Calculated properties

At the DFT (r2SCAN) level, an O atom (bonded to 2 In and 2 Ga; 3.32 Å from the defect) at an O vacancy holding one H (charge +1; as H on metal; the missing O was bonded to 1 In, 1 Ga and 1 Zn; nearest metals Ga at 1.8 Å, In at 2.1 Å, Zn at 2.3 Å, Ga at 3.1 Å and In at 3.7 Å) in amorphous InGaZnO_x (In/Ga/Zn molar ratio 3/2/1) (remark: not checked against measurements; a learned potential made the glass; without the cell's charged background, about 0.2 eV higher per unit of positive charge; with the core hole its sign may differ) shows an initial-state chemical shift of the O 1s binding energy from its mean in the defect-free film of 0.61 eV and a change in the atom's initial-state O 1s binding energy on introducing the defect of 0.29 eV.
At the r2SCAN+rVV10 level, a short-circuited capacitor of tetragonal P4mm KNbO3(001) with Ru-terminated RuAl(001) electrodes (film of 16 cation layers, bottom termination NbO2, top termination KO, CsCl-structure RuAl electrodes matched to the film lattice, ideal abrupt interfaces, single-domain) (remark: not checked against measurements) shows a lower principal misfit strain in the electrode fitted to the film (+ tensile, − compressive) of -5.8 % and an algebraically larger principal strain of the electrode made commensurate with the film (compression negative) of -5.8 %.
At the r2SCAN+rVV10 level, the reaction ZnEt2 → ZnEt* + Et* (dissociative adsorption) on bare Co(0001) surface (cell cross-section 0.84 nm² parallel to the surface) (remark: this method missed its lab check on barriers; no saddle was found) shows an activation energy relative to the initial point of the path of 0.00 eV.
At the PBEsol on rescaled r2SCAN geometries level, a freestanding (112) thin film (t = 1.09 nm) of tetragonal NbP [I4_1md, no. 109] (10-atomic-layer slab with inequivalent surfaces, ordered N overlayer adsorbed on the Nb-terminated top at a coverage of 3.4 atoms nm⁻², current in the [11-1] direction at 300 K) (remark: not checked against measurements; functionals differ widely on its moments; very sensitive to the Fermi level) shows a width-normalized ballistic conductance of 1.97 G₀/nm, a Sharvin conductance per unit cross section GSh/A of 0.141 ×10¹⁵ S/m², a ballistic conductance per unit area relative to bulk of 3.66, a relative conductivity σ/σ_bulk (constant-τ approximation, same τ for both) of 1.76 and a ballistic conductance normalised by that of the bare film for the same transport direction of 0.825.
At the r2SCAN ΔSCF on r2SCAN+rVV10 geometries level, a surface O atom (bonded to Hf, and to Ge of the adsorbate; 0.6 Å above the adsorbate-free surface's top heavy atom) beside reacted GeH4 (split into GeH3 (on O) and H (on Hf)) on bare, unpassivated (001) surface of the monoclinic polymorph of HfO2 (at a coverage of 0.95/nm²) (remark: its lab check passed, but had no case like this; the surface is metastable, as it has a lower form; other products may be lower) shows an EB(O 1s) (adsorbate-free surface E_vac = 0, calibrated to one experimental line) of 536.21 eV, an O 1s BE shift from the substrate signal of 0.16 eV, an O 1s core-level shift excluding final-state screening, relative to the same line of the substrate of -0.25 eV and a final-state term of ΔEB(O 1s) relative to the substrate peak of 0.41 eV.
According to DFT (r2SCAN), interstitial H in amorphous Sn-Zn oxide (Sn:Zn = 1:1) (remark: a learned potential made the glass; not checked against measurements; the RPA puts such levels lower in energy) has a standard deviation σ of the site-resolved (+1/-1) charge-state transition levels (hydride centers only at charge -1) of 0.18 eV.
According to rev-vdW-DF2, B in place of one Si atom in the top plane of the Si-terminated tetragonal WSi2(112) surface (B relaxes off the site) has a shortest B–W distance of 2.45 Å.
According to r2SCAN+rVV10, NaCl-type SrO with 4 Mg substituted for Sr per 16 formula units (single SQS, zero stress, space group P1) (remark: not checked against measurements) has a calculated VBM–CBM gap of 3.9 eV.
According to DFT (r2SCAN), the F–vacancy complex (F_O–v_O) in alpha-quartz SiO2 [P3_221, no. 154] (spin state with total moment 0 μB for defect charge +3 and 1 μB for defect charge +2, metastable form of the defect at charge +2) (remark: one charge is never the lowest (negative U); the pair isn't bound at some charges; an unsure charge correction; one vibration describes it poorly; from an extrapolated curve; such barriers missed their lab check, and real ones can be far lower) has a Marcus activation energy for electron capture by the defect in charge state +3 of 0.19 eV and an activation barrier for capture of a hole at charge +2, Marcus model of 0.04 eV.
At the r2SCAN+rVV10//rev-vdW-DF2 level, the reaction CH3OH* → CH2OH* + H* on Ru(0001) precovered with 0.6 cymene per nm² (1.59 nm² cell, cymene: p-cymene) (remark: not checked against measurements) shows a reaction energy relative to isolated adsorbed species, without coadsorbate interactions of -0.31 eV.
At the DFT (r2SCAN) level, Ti diffusion via vacancies in tetragonal Ru2Al3 [I4/mmm, no. 139] (occupying the Al lattice site, associated with a missing Al atom) (remark: not checked against measurements; a lower, disordered structure isn't counted) shows an Eb(solute–vacancy), with Eb > 0 for attraction of -0.03 eV.
According to r2SCAN-D4/SMD//B3LYP-D4, Si–N bond cleavage in water of the SiRN model cluster Si(SiH3)3–NHSiH3 by HF2⁻ (3 additional explicit water molecules, 1 M etchant, associative mechanism) (remark: this method missed its lab check; ωB97M-V's Si-N barriers are far below those from measured etch rates) has a ΔG‡ at 25 °C (maximum rise in G from the reactants or any prior minimum) of 45.8 kJ/mol and a log10 of the pseudo-first-order Eyring rate constant per bond in s⁻¹ at 25 °C and 1 mol/L etchant of 4.8.
At the PBEsol on HSE06 geometries level, the Be–Sn complex (Be_Ga–Sn_Ga) in beta-Ga2O3 [C2/m, no. 12] (spin-1/2 complex with charge +1 and roughly Cs symmetry, on one Ga site with 4 bonds to O averaging 1.84 Å and another with 6 averaging 2.00 Å) shows a N↑ − N↓ summed over all Be atoms of -0.01 electrons, a N↑ − N↓ summed over all Ga atoms of -0.01 electrons, a N↑ − N↓ summed over all O atoms of 1.02 electrons and a N↑ − N↓ summed over all Sn atoms of 0.00 electrons.
At the r2SCAN on r2SCAN+rVV10 geometries level, an F atom (bonded to Si of the surface) of reacted TaF5 (split into F4Ta (on Si) and F (on Si)) on pristine NiSi(010) in the Pnma setting with b as the smallest lattice parameter (at a coverage of 0.89/nm²) (remark: the thin slab distorts; the surface is metastable, as it has a lower form; other products may be lower) shows a ground-state Bader charge of F of -0.87 e, a Bader charge of F with the core hole (hole charge included) of -0.09 e and an adsorbate Bader electron gain in the core-hole state (overstates charge transfer) of 0.36.
At the DFT (r2SCAN) level, an O atom (bonded to 2 In and 1 Ga; 3.26 Å from the defect) at interstitial H (charge -1; as a hydroxyl; nearest metals Ga at 2.4 Å, Zn at 2.4 Å, Ga at 2.5 Å, Ga at 2.5 Å and In at 2.8 Å) in amorphous InGaZnO_x (In/Ga/Zn molar ratio 1/4/1) (remark: such values missed their lab check; a learned potential made the glass; metals trap two of the electrons, and in HSE06 such forms are almost never as stable as charge +1) shows a ¹⁷O quadrupole coupling C_Q (eQV_zz/h) of 4.75 MHz and an asymmetry ηQ of the quadrupole coupling tensor of 0.54.
According to DD-PBE0 on HSE06 geometries, the Be–Si complex (Be_Al–Si_Al) in wurtzite AlN (charge +1, spin 1/2, about Cs symmetry, nucleus: N with 4 Al at 1.89 Å, 2.89 Å from the atom with the most spin) has an isotropic hyperfine parameter A_iso of ¹⁴N of 3.54 MHz, a ¹⁴N anisotropic hyperfine constant b (A∥ = a + 2b) of 2.58 MHz, a ¹⁴N nuclear quadrupole coupling constant of 0.20 MHz and a net spin within the atom's Voronoi cell of 0.044 electrons.
According to transition-state theory on r2SCAN+rVV10, a single adsorbed W atom on W(110) surface-alloyed with Au to 25% of the top layer (remark: not checked against measurements; the added element's arrangement is assumed) has a jump rate per path along the easiest diffusion direction at 25 °C of 8.7e-18 s⁻¹, a jump rate per path along the easiest diffusion direction at 100 °C of 7.3e-12 s⁻¹, a jump rate per path along the easiest diffusion direction at 250 °C of 4.1e-05 s⁻¹ and a jump rate per path along the easiest diffusion direction at 400 °C of 0.22 s⁻¹.
According to harmonic transition-state theory on optB88-vdW//rev-vdW-DF2, the reaction MoOCl4* → MoOCl3* + Cl* on Si-terminated Mo3Si(110) precovered with 5.2 I per nm² (1.35 nm² cell) (remark: the same calculation in rev-vdW-DF2 missed its lab check on clean surfaces' barriers; any barrier to entering the layer is left out; only an estimate, as no saddle converged; may be too fast, as any rise to the separated fragments isn't counted) has a log10(reaction probability per collision from the gas) at 300 °C, site blocking by the layer ignored of 0.0.
At the DFT (r2SCAN) level, the Mg–vacancy complex (Mg_Zr–v_O) in monoclinic ZrO2 [P2_1/c, no. 14] (charge -2, on the O site with 4 Zr at 2.15 to 2.27 Å, atom: Zr with 6 O at 2.09 to 2.22 Å, 2.1 Å from the defect) (remark: the vacancy's electrons may be shared out unevenly) shows a ground-state Bader charge of Zr of 2.11 e and a Zr Bader charge variation ΔQ with respect to the perfect lattice of -0.55 e.
At the PBEsol ΔSCF on HSE06 geometries level, an O atom (bonded to 4 Al at 1.78 to 2.13 Å; 3.4 Å from the defect's centre; 5.1 Å into the amorphous Al2O3 from the interface at the C face (000-1) of 4H-SiC) at an O vacancy (charge +2; 5.3 Å into the amorphous Al2O3 from the interface at the C face (000-1) of 4H-SiC) in a stack of Al2O3/4H-SiC(0001) stack (remark: atoms' shifts narrowly missed their lab check; one small model of the interface; includes a wider rearrangement of the stack) shows a defect-induced shift in the O 1s binding energy of the same atom of 0.90 eV, an initial-state part of the defect-induced O 1s BE shift (same atom, with vs. without the defect) of 0.91 eV and a final-state term of ΔEB(O 1s) relative to the same atom in the defect-free model of -0.01 eV.
At the hybrid DFT (HSE06) level, polar orthorhombic (Pca21) Hf0.25Zr0.75O2 with Ga on 12.5% of the cation sites and compensating vacancies on 3.12% of the O sites (mechanically free, single Zr21Hf7Ga4O62 SQS, monodomain, long axis as 1, polarization as 3, sign of P taken from the fluorite reference) (remark: not checked against measurements; the polar phase is strongly distorted) shows a film piezoelectric modulus d33,f under substrate clamping, along c of -3.75 pm/V.
At the RPBE on r2SCAN+rVV10 geometries level, a shorted capacitor of wurtzite Al0.67Sc0.33N (0001) between Ru(0001) electrodes (8 cation planes thick, ordered alloy with zigzag chains of the rarer cation, hcp Ru strained to fit the film, abrupt single-domain model, with 1/3 N removed for each outermost cation at its top interface, at the bottom electrode) (remark: the same calculation in r2SCAN+rVV10 missed its lab check; includes any change in the interface's bonding) shows a ΔΦB for electrons (P away from electrode − P toward electrode) of -0.37 eV.
According to PBEsol ΔSCF on r2SCAN+rVV10 geometries, an F atom (bonded to 2 In of the surface) of reacted XeF2 (split into FXe (on O) and F (on In)) on bare (111) surface of cubic bixbyite In2O3 (at a coverage of 0.56/nm²) (remark: its lab check passed, but had no case like this; other products may be lower) has an EB(F 1s) (adsorbate-free surface E_vac = 0, calibrated to one experimental line) of 688.61 eV.
At the r2SCAN+rVV10//rev-vdW-DF2 level, F atom transfer from adsorbed AlClF2 to the Al-terminated Ni2Al3(10-11) surface, leaving AlClF* (remark: the same calculation in rev-vdW-DF2 missed its lab check) shows an Ea from the adsorbed reactant of 0.64 eV and a saddle-point energy with respect to the gaseous reactant of -2.17 eV.
At the LAK on r2SCAN geometries level, an In atom (neighbours O at 2.05, 2.11, 2.13, 2.22 and 2.24 Å; nearest metal Zn at 3.06 Å; 4.64 Å from the defect) at an O vacancy with one H 2.7 Å away (charge 0; as H on metal; the missing O was bonded to 1 In and 3 Zn; the metals nearest to the vacant site are Zn at 1.8 Å, Zn at 1.9 Å, Zn at 1.9 Å, In at 2.6 Å and In at 2.9 Å) in amorphous indium zinc oxide with an atomic In:Zn ratio of 1:2 (remark: not checked against measurements; a learned potential made the glass; it may ionize in a larger cell; the isotropic part lacks core polarization; this form is never the stable one in HSE06) shows an isotropic hyperfine parameter a for In-115 of 86.0 MHz, a principal ¹¹⁵In hyperfine coupling constant of least magnitude of 85.0 MHz, a principal ¹¹⁵In hyperfine coupling constant of intermediate magnitude of 86.0 MHz and a strongest principal hyperfine coupling to the indium-115 nucleus of 87.0 MHz.
According to LAK on r2SCAN geometries, an O atom (bonded to 3 In and 1 Zn; 3.95 Å from the defect) at an O vacancy holding one H (charge +1; as H on metal; the missing O was bonded to 3 In and 1 Zn; nearest metals In at 2.1 Å, In at 2.2 Å, Zn at 2.2 Å, In at 2.4 Å and Ga at 2.9 Å) in amorphous In-Ga-Zn oxide (In:Ga:Zn = 3:1:1) (remark: such values missed their lab check; a learned potential made the glass) has a ¹⁷O quadrupole coupling C_Q (eQV_zz/h) of -1.05 MHz.
At the RPBE on rescaled r2SCAN geometries level, F at a vacancy trap on the Ni sublattice of cubic NiSi2 [Fm-3m, no. 225] (remark: not checked against measurements) shows a log10 of the vacancy concentration per host atom required to trap 50% of the F at 100 °C of -12.3, a log10 of the vacancy concentration per host atom required to trap 50% of the F at 400 °C of -7.5 and a log10 of the vacancy concentration per host atom required to trap 50% of the F at 800 °C of -5.2.
According to PBEsol at r2SCAN's lattice, the Na–H complex (Na_Sr–H_i) in tetragonal SrTiO3 (charge 0, C1 but nearly Cs symmetry, local vibrational mode: the only one, mainly a stretch of O-H) (remark: the perfect host has unstable modes in r2SCAN) has a vibrational frequency in the harmonic approximation of 3584 cm^-1.
At the DFT (r2SCAN) level, an O atom (bonded to 3 In and 2 Zn; 3.95 Å from the defect) at an O vacancy holding two H (charge 0; as two H on metals; the missing O was bonded to 1 In and 2 Zn; nearest metals Zn at 2.0 Å, In at 2.0 Å, Zn at 2.3 Å, In at 3.2 Å and Ga at 3.5 Å) in amorphous In-Ga-Zn oxide (In:Ga:Zn = 3:1:2) (remark: such values missed their lab check; a learned potential made the glass; the sign means little, as η is near 1) shows a ¹⁷O quadrupole coupling C_Q (eQV_zz/h) of 2.44 MHz and an asymmetry ηQ of the quadrupole coupling tensor of 1.
At the r2SCAN+rVV10//rev-vdW-DF2 level, the decomposition Mo(PF3)3* → Mo(PF3)2* + PF3* on MoSi2(110) (tetragonal, Mo/Si-terminated) (remark: this method puts whole depositions too far uphill; a ligand is bound by another atom than usual) shows a reaction energy relative to isolated adsorbed species, without coadsorbate interactions of 0.24 eV.
According to binary-encounter-Bethe (BEB) theory on G0W0 levels//ωB97X-D3(BJ), gaseous WCl4(OH) (name: tetrachloro(hydroxo)tungsten) (remark: not checked against measurements) has a Maxwellian-averaged ionization rate coefficient at an electron temperature of 2 eV of 4.3e-16 m³/s, a Maxwellian-averaged ionization rate coefficient at an electron temperature of 3 eV of 3.9e-15 m³/s, a Maxwellian-averaged ionization rate coefficient at an electron temperature of 5 eV of 2.7e-14 m³/s and a Maxwellian-averaged ionization rate coefficient at an electron temperature of 10 eV of 1.4e-13 m³/s.
According to DFT (r2SCAN), an O atom (bonded to 1 In and 2 Zn; to 2 In and 2 Zn without the defect; 3.03 Å from the defect) at interstitial H (charge -1; as H on metal; nearest metals Zn at 1.6 Å, In at 1.9 Å, Ga at 3.4 Å, Zn at 3.5 Å and Zn at 3.5 Å) in amorphous InGaZnO_x (In/Ga/Zn molar ratio 2/1/2) (remark: not checked against measurements; a learned potential made the glass; usually not the lowest form at this charge; without the cell's charged background, about 0.2 eV higher per unit of positive charge; with the core hole its sign may differ) has an initial-state chemical shift of the O 1s binding energy from its mean in the defect-free film of -0.24 eV and a change in the atom's initial-state O 1s binding energy on introducing the defect of -0.03 eV.